First-principles data

crystal  symmetry  case  method  remark  result
elemental silicon  Fd-3m, No. 227  fluorine interstitial at the Lomer edge dislocation, Burgers vector 1/2⟨110⟩, line along ⟨110⟩, glide plane (001), core structure: 5/7 ring, one defect per 15.4 Å of line  r2SCAN meta-GGA  not checked against measurements; the crystal between the cell's cores is strongly sheared  (+1/-1) transition level above the bulk valence band maximum for the defect at the dislocation core 0.41 eV; (+1/-1) transition level above the bulk valence band maximum for the defect in bulk material 0.56 eV
antipolar orthorhombic (Pbca) ZrO2 with Y on 6.25% of the cation sites and Ta on 6.25% of the cation sites  -  clamped to the polar phase's (001) plane at +2% biaxial strain, in its own lowest orientation, one quasi-random Zr28Y2Ta2O64 cell  r2SCAN+rVV10  -  volume/cation 34.47 Å³; average in-plane stress (positive = tensile, negative = compressive) 7.3 GPa
clean Ru(0001) surface  -  reaction Ru(chd)(CO)3 → C9H7O3Ru* + H* (by C-H scission; Ru(chd)(CO)3 = tricarbonyl(1,3-cyclohexadiene)ruthenium) at a full inhibitor layer of butanal (bound by butanal → C4H7O* + ½ H2; 3.8 per nm²), less one molecule per cell,, surface cell area 1.57 nm², p = 10 Pa  transition-state theory on r2SCAN+rVV10  not checked against measurements; an unconfirmed saddle; assumes that the H is carried off; the inhibitors move aside, over an unknown barrier; with estimated vibrations  lg(r_net / s⁻¹) per site, competing pathways excluded, T = 150 °C 0.2; lg(r_net / s⁻¹) per site, competing pathways excluded, T = 250 °C -0.6; lg(r_net / s⁻¹) per site, competing pathways excluded, T = 350 °C -1.1
oxygen interstitial (O_i) in a-InGaZnO4 quenched at a rate of 3 K/ps  -  site with a peroxide configuration at q = 0, O–Ga and O–In bonds of 1.92 and 2.22 Å on one O and 1.94 and 2.14 Å on the other, respectively  r2SCAN meta-GGA  a learned potential made the glass; not checked against measurements, and a related check on crystals missed; the RPA puts such levels lower in energy; one site in one model  (0/2-) charge transition level below the CBM 0.48 eV
methyl-terminated amorphous SiO2 with residual OH (2.8 Si-CH3 and 1.4 OH per nm²), a model of SiOCH  -  reaction O-H* + SiH4 → O-SiH3* + H2, surface cell area 1.45 nm², p = 10 Pa  transition-state theory on HSE06-D3(BJ)//r2SCAN+rVV10  r2SCAN+rVV10 missed its lab check on sticking probabilities; one patch of a glass that a learned potential made; the slab may have a lower form  Arrhenius activation energy for reaction from the adsorbed state (250 °C) 1.61 eV; base-10 logarithm of the unimolecular rate constant from the adsorbed state in s⁻¹ at 250 °C -4.1; log k_b (base 10, backward reaction, s⁻¹) at 250 °C -12.4; log10 of the reaction probability per impingement at T = 250 °C -15.2
dihafnium silicide  I4/mcm, No. 140  complex of one Hf atom on an Si site and one Si vacancy  r2SCAN meta-GGA  this method missed its lab check on diffusion in compounds  E_f,eff (300 °C, stoichiometric composition) 5.74 eV
TiCl4 on clean hexagonal La2O3(0001)  -  0.83 intact molecules per nm²  rev-vdW-DF2//r2SCAN+rVV10  not checked against measurements  electronic adsorption energy ΔE_ads, exothermic negative -2.34 eV
gas-phase ion-pair formation e⁻ + AlMe(OH)2 → Al(OH)2⁺ + CH3⁻ + e⁻  -  -  ωB97M-V//ωB97X-D3(BJ)  not checked against measurements; a structure keeps a stray imaginary mode  thermochemical reaction threshold ΔE(0 K) 10.79 eV
Hf2Si2O5N2 glass  -  reaction Si-O + HF → Si-F + H-O of one molecule with one Si-O bond, site-averaged over 3 representative bonds  rev-vdW-DF2 on r2SCAN+rVV10 geometries  the same calculation in r2SCAN+rVV10 missed its lab check on reaction energies; a learned potential made the glass; the search is unsure in glasses with a metal; many such bonds gave no path; at some sites the attacked bond doesn't fully break  reaction energy ΔE referenced to the isolated molecule and the bare glass, negative if favorable -0.10 eV
L12 Al3Sc  Pm-3m  Mg on Al's site  RPBE  not checked against measurements  defect relaxation volume 6.2 Å³; lowest (most negative or least positive) strain derivative of the formation energy among defect orientations, (001) biaxial tension -53 meV/%; biaxial strain coefficient of the defect formation energy ((001) plane, tensile positive), highest value over all orientations -49 meV/%; dE_f/dε for uniaxial stress ∥ [100] (ε > 0 in tension, min. over orientations) -22 meV/%; strain derivative of the defect formation energy for uniaxial stress along [100] (tensile strain positive), maximum over defect orientations -19 meV/%
amorphous indium zinc oxide with an atomic In:Zn ratio of 5:1  -  O atom (of a hydroxyl; neighbours In at 2.17 Å (which has 6 O), In at 2.17 Å (5 O), In at 2.18 Å (5 O); H at 1.048 Å; 1.05 Å from the defect) at interstitial H (charge -1; as a hydroxyl; nearest metals In at 2.7 Å, In at 2.8 Å, In at 2.8 Å, In at 2.8 Å and In at 2.9 Å)  HSE06 on r2SCAN geometries  such values missed their lab check; a learned potential made the glass; metals trap two of the electrons, and in HSE06 such forms are almost never as stable as charge +1; includes a lasting rearrangement of the glass  ¹⁷O QCC (C_Q) -1.98 MHz; asymmetry η_Q of the quadrupole coupling tensor 0.43
tantalum disilicide  P6222, No. 180  anti-site disordering, long-range order parameter S = 0.76, with 1 fully ordered and 0 fully disordered  GGA-PBEsol  -  RMS atomic displacement from lattice sites 0.23 Å; largest principal strain against the perfect crystal at equal volume (in any cell, uncertain by up to 2 points) 1.0 %